First-principles data

## AlTe [No. 166]
PET-OMAD-S+D3(BJ) (machine-learned potential) results
remark: without LO-TO splitting
highest-frequency Γ mode without LO–TO splitting: 434 1/cm

## FeMn3B2 [Fmm2], +1% biaxial strain in the (001) plane
PET-OMat-S (machine-learned potential) results
remark: without LO-TO splitting
highest-frequency Γ mode without LO–TO splitting: 591 1/cm

## Ba$_2$LuPO$_6$ [No. 225]
r²SCAN results
remark: without LO-TO splitting
highest-frequency Γ mode without LO–TO splitting: 755 1/cm

## KRb3Pd2H4 [Amm2, No. 38]
GGA-PBEsol results
remark: without LO-TO splitting
highest-frequency Γ mode without LO–TO splitting: 1703 1/cm

## Cd$_2$Si$_2$P$_3$Sb [No. 5]
GGA-PBEsol results
remark: without LO-TO splitting
highest-frequency Γ mode without LO–TO splitting: 465 1/cm

## CsIO$_3$ [No. 31]
PBEsol+D3(BJ) results
remark: without LO-TO splitting
highest-frequency Γ mode without LO–TO splitting: 697 1/cm

## CGe$_2$Si$_7$ [No. 160]
PET-OMat-S (machine-learned potential) results
remark: without LO-TO splitting
highest-frequency Γ mode without LO–TO splitting: 617 1/cm

## Hf$_3$SSe$_4$Te [No. 156]
r²SCAN+D3(BJ) results
remark: without LO-TO splitting
highest-frequency Γ mode without LO–TO splitting: 299 1/cm

## CaIn$_2$As$_2$ [No. 166]
GGA-PBEsol results
remark: without LO-TO splitting
highest-frequency Γ mode without LO–TO splitting: 207 1/cm

## MgCdSSe [No. 123]
HSE results
remark: without LO-TO splitting
highest-frequency Γ mode without LO–TO splitting: 228 1/cm

## La$_2$O$_2$Se [No. 164], at 0.5 GPa
r²SCAN results
remark: without LO-TO splitting
highest-frequency Γ mode without LO–TO splitting: 392 1/cm

## Hg$_2$Cd$_4$S$_3$Se$_3$ [No. 156], fixed Hg$_2$Zn$_4$S$_3$Se$_3$ cell
HSE results
remark: without LO-TO splitting
highest-frequency Γ mode without LO–TO splitting: 348 1/cm

## V$_2$Cr$_3$ [No. 139], (110)-plane biaxial strain: -1%
r²SCAN results
remark: without LO-TO splitting
highest-frequency Γ mode without LO–TO splitting: 352 1/cm

## Zr$_2$MoAu [No. 225]
DFT-LDA results
remark: without LO-TO splitting
highest-frequency Γ mode without LO–TO splitting: 193 1/cm

## delta-Pd$_2$Al$_3$, at 1.5 GPa
r²SCAN results
remark: without LO-TO splitting
highest-frequency Γ mode without LO–TO splitting: 345 1/cm

## YIn$_2$AlN$_4$ [No. 6]
HSE results
remark: without LO-TO splitting
highest-frequency Γ mode without LO–TO splitting: 696 1/cm